DFT results

With r2SCAN+rVV10 shifted to the HSE06 gap, we obtain for MoO2(OH)2·H2O in Pc a direct absorption onset at α = 1 μm⁻¹ of 4.50 eV, a calculated offset of the absorption onset above the band gap of 0.56 eV, a direct absorption onset at α = 10 μm⁻¹ of 4.99 eV, an optical absorption coefficient for vertical transitions at a wavelength of 589 nm of 0.00 per μm and an ideal solar conversion efficiency of a 0.5 micron thick PV cell without phonon-assisted absorption of 0.0 %.

Calculations on C8H6N4O2 in P21/c with r2SCAN+rVV10 shifted to the HSE06 gap yield a direct absorption onset at α = 1 μm⁻¹ of 4.41 eV, a calculated offset of the absorption onset above the band gap of 0.26 eV, a direct absorption onset at α = 10 μm⁻¹ of 4.43 eV, an optical absorption coefficient for vertical transitions at a wavelength of 589 nm of 0.00 per μm and an ideal solar conversion efficiency of a 0.5 micron thick PV cell without phonon-assisted absorption of 0.0 %.

Calculations on K₂(H₂O₂)(C₂O₄) in C2/c, monoclinic with r2SCAN shifted to the HSE06 gap yield a direct absorption onset at α = 1 μm⁻¹ of 5.48 eV, a calculated offset of the absorption onset above the band gap of 0.10 eV, a direct absorption onset at α = 10 μm⁻¹ of 6.56 eV, an optical absorption coefficient for vertical transitions at a wavelength of 589 nm of 0.00 per μm and an ideal solar conversion efficiency of a 0.5 micron thick PV cell without phonon-assisted absorption of 0.0 %.

With r2SCAN shifted to the HSE06 gap, we obtain for strontium zinc oxysulfide in Pbca, orthorhombic a direct absorption onset at α = 1 μm⁻¹ of 3.83 eV, a calculated offset of the absorption onset above the band gap of 0.06 eV, a direct absorption onset at α = 10 μm⁻¹ of 4.76 eV, an optical absorption coefficient for vertical transitions at a wavelength of 589 nm of 0.00 per μm and an ideal solar conversion efficiency of a 0.5 micron thick PV cell without phonon-assisted absorption of 0.2 %.

Calculations on Na2CoO3 in C2/m with r2SCAN+U shifted to the HSE06 gap yield a direct absorption onset at α = 1 μm⁻¹ of 2.86 eV, a calculated offset of the absorption onset above the band gap of 0.12 eV, a direct absorption onset at α = 10 μm⁻¹ of 3.22 eV, an optical absorption coefficient for vertical transitions at a wavelength of 589 nm of 0.00 per μm and an ideal solar conversion efficiency of a 0.5 micron thick PV cell without phonon-assisted absorption of 5.9 %.

With r2SCAN+rVV10 shifted to the HSE06 gap, we obtain for C₁₆H₁₂N₂S in P1̄, triclinic a direct absorption onset at α = 1 μm⁻¹ of 3.84 eV, a calculated offset of the absorption onset above the band gap of 0.02 eV, a direct absorption onset at α = 10 μm⁻¹ of 3.90 eV, an optical absorption coefficient for vertical transitions at a wavelength of 589 nm of 0.00 per μm and an ideal solar conversion efficiency of a 0.5 micron thick PV cell without phonon-assisted absorption of 0.2 %.

Calculations on hafnium pyroarsenate in P2₁/c, monoclinic with r2SCAN shifted to the HSE06 gap yield a direct absorption onset at α = 1 μm⁻¹ of 6.65 eV, a calculated offset of the absorption onset above the band gap of 0.40 eV, a direct absorption onset at α = 10 μm⁻¹ of 7.00 eV, an optical absorption coefficient for vertical transitions at a wavelength of 589 nm of 0.00 per μm and an ideal solar conversion efficiency of a 0.5 micron thick PV cell without phonon-assisted absorption of 0.0 %.

With r2SCAN shifted to the HSE06 gap, we obtain for CuMg₁₄ZnO₁₆ in P4/mmm, tetragonal a direct absorption onset at α = 1 μm⁻¹ of 3.14 eV, a calculated offset of the absorption onset above the band gap of 0.08 eV, a direct absorption onset at α = 10 μm⁻¹ of 3.14 eV, an optical absorption coefficient for vertical transitions at a wavelength of 589 nm of 0.00 per μm and an ideal solar conversion efficiency of a 0.5 micron thick PV cell without phonon-assisted absorption of 1.7 %.